Computed values

Crystal & Space group & System & Method & Remark & Result \\
\hline
interstitial O near the interface of SiO2 on Si(111) & - & 5.6 Å into the amorphous SiO2 from interface 2, bonded to 2 Si at charge 0, bonded to 2 Si at charge -2 & DFT-HSE06 & one site in one model; the defect moves or rebonds away from this site; its depth differs with its charge; this method missed its lab check; includes rebonding & total mass-weighted displacement, 0/-2 18.1 amu^½ Å \\
the reaction HCHO* → HCO* + H* on Mo(110) precovered with 2.9 (CH3)3CN per nm² & - & 1.75 nm² cell & harmonic transition-state theory on RPBE//rev-vdW-DF2 & any barrier to entering the layer is left out & log10(reaction probability per collision from the gas) at 300 °C, site blocking by the layer ignored 0.0 \\
reaction Al(N(CH3)2)Cl2* → Al(N(CH3)2)Cl* + Cl* on Al/Cu-terminated η2-CuAl(001) (axes b < c < a) & - & - & rev-vdW-DF2 & - & Al–Cl distance in the transition state, breaking bond 3.45 angstrom; TS imaginary mode frequency with a frozen slab (absolute value) 58 cm-1; q_Bader(ads) at the TS -1.46 e; ZPE difference between transition state and initial state -0.02 eV \\
argutite (germanium dioxide) & - & Al in an interstitial position, defects of charge +3, no scattering by free electrons or holes, mean over crystal directions & r²SCAN + T-matrix and Boltzmann transport & this method missed its lab check on dopants that give free carriers; the defect's scattering is probably a little low & kL (300 K, defect conc. 1e17 cm⁻³) 53.5 W/(m K); lattice thermal conductivity at room temperature for a defect concentration of 1 × 10¹⁸ cm⁻³ 52.9 W/(m K); 300 K lattice thermal conductivity at a defect density of 1E19 cm-3 48.3 W/(m K); κ_latt(300 K) at a defect concentration of 1×10²⁰ cm⁻³ 31.2 W/(m K); κ_lat(300 K) at a defect concentration of 1×10²¹ cm⁻³ 12.5 W/(m K) \\
CH₃F* → CH₃* + F* elementary reaction on Si-terminated ZrSi₂ ((021) facet, axes c < a < b) & - & - & RPBE//rev-vdW-DF2 & a structure isn't fully relaxed & transition-state level on the energy profile, with the gas-phase reactant as zero 0.95 eV \\
F-terminated m-HfO₂(-111) (18.3 F nm⁻²) & - & reaction Hf* + pyridine(g) → Hf(py)* (py = pyridine) at a top Hf atom (originally bonded to 6 F; already out on the surface, 6.3 Å from its lattice site), reconstructed surface, 1.31 nm² cell & rev-vdW-DF2//r²SCAN+rVV10 & not checked against measurements; the surface has many rebuilt forms, and lower ones may exist; the surface is metastable, as it has a lower form & energy of reaction for ligand uptake -1.46 eV \\
the reaction Ti(N(CH3)2)3Cp(g) + 1/3 Si3H8(g) → TiSi(s) + 3 CH3NCH2(g) + 5/2 C2H4(g) + 1/3 H2(g) & - & - & rev-vdW-DF2 & this method missed its lab check, putting depositions too far uphill & reaction energy (electronic) 4.03 eV; ΔG_rxn (200 °C, each gas at 1 bar) 0.45 eV; ΔG_rxn (300 °C, each gas at 1 bar) -0.24 eV; ΔG_rxn (400 °C, each gas at 1 bar) -0.92 eV \\
the reaction HCOOH* → COOH* + H* on Rh(111) precovered with 1.9 acac per nm² & - & 1.57 nm² cell, acac: acetylacetonate & r²SCAN+rVV10//rev-vdW-DF2 & the same calculation in rev-vdW-DF2 missed its lab check on clean surfaces' barriers; the slab's lower magnetic state isn't used; the clean surface's value is doubtful; the clean surface's cell may differ in width & transition-state energy relative to that on the clean surface, both referenced to the gas phase -0.19 eV \\
germanium in place of an titanium atom in amorphous Ti₄₇N₃₃O₂₀ & - & averaged over the different sites & PBEsol on r²SCAN geometries & not checked against measurements; a learned potential made the glass & formation energy of the substitutional atom, bulk Ge and Ti references 4.54 eV \\
hydroxylated monoclinic HfO2(-111), with 2.3 terminal OH and 2.3 bridging OH per nm² & - & C atom (bonded to 3 H and C) of intact adsorbed HNEtMe, coverage 0.76 per nm² & PBEsol ΔSCF on r²SCAN+rVV10 geometries & its lab check passed, but had no case like this & C 1s BE (vs. E_vac of the adsorbate-free surface, one-point calibration to experiment) 289.92 eV \\
tetragonal iridium oxide & P4₂/mnm, #136 & Sb diffusion by exchange with a vacancy, Ir-site species + V_Ir pair, chemical-potential range cut off by elemental precipitation or spontaneous vacancies, stability against other compounds not imposed & RPBE on r²SCAN geometries & the same calculation in r2SCAN missed its lab check; a structure wasn't relaxed in its final electronic state; diffusion in real samples may be far faster & diffusion activation energy at the equilibrium vacancy concentration under Ir-rich conditions 6.17 eV; diffusion activation energy at the equilibrium vacancy concentration under O-rich conditions 4.34 eV \\
Mn adatom on Cu(110) & - & - & r²SCAN+rVV10 & - & nearest-neighbor Cu distance at the lowest-energy site 2.49 angstrom; vertical distance above the outermost atom of the clean surface, at the minimum-energy site 1.29 angstrom; Bader charge at the preferred adsorption site 0.58 e; adatom local spin magnetic moment, magnitude, by Hirshfeld analysis at the energetically most favourable site 4.69 μ_B \\
alpha-alumina & R-3c, #167 & Ca atom occupying an Al lattice site adjacent to a C atom occupying an O lattice site, charge 0, spin 1/2, about C1 symmetry, nucleus: O with 3 Al at 1.82 to 2.07 Å, 2.38 Å from the atom with the most spin & r²SCAN on HSE06 geometries & this charge is never the stable one & ¹⁷O quadrupole coupling constant 2.33 MHz; Voronoi spin population of the atom 0.119 electrons \\
non-polar orthorhombic HfO₂ (space group Pbcn) co-doped with 6.25 cat.% Al and 6.25 cat.% V & - & zero pressure, one Hf₂₈Al₂V₂O₆₄ SQS & DFT-r2SCAN & not checked against measurements & calculated band-gap energy (counting any defect levels) 2.37 eV \\
amorphous ternary oxide containing indium and gallium in a mole ratio of 3 to 1 & - & Ga atom (bonded to 5 O; 3.98 Å from the defect) at interstitial H (charge +1; as a hydroxyl; nearest metals In at 2.6 Å, In at 2.6 Å, In at 2.6 Å, In at 2.8 Å and In at 3.2 Å) & DFT-r2SCAN & not checked against measurements; a learned potential made the glass; includes a lasting rearrangement of the glass; without the cell's charged background, about 0.2 eV higher per unit of positive charge; with the core hole its sign may differ & initial-state Ga 1s core-level binding energy shift relative to the Ga average in the defect-free film 0.24 eV; defect-induced initial-state shift in the Ga 1s binding energy of the same atom 0.07 eV \\
monoclinic zirconia & P2₁/c, #14 & Co atom occupying a Zr lattice site, charge +1, spin 2, about C1 symmetry, nucleus: Zr with 7 O at 2.04 to 2.28 Å, 3.15 Å from the atom with the most spin & PBEsol on HSE06 geometries & not checked against measurements; a lower, rearranged state exists; the ground state is unsure; another electronic state than HSE06's & CQ(⁹¹Zr) -27.3 MHz \\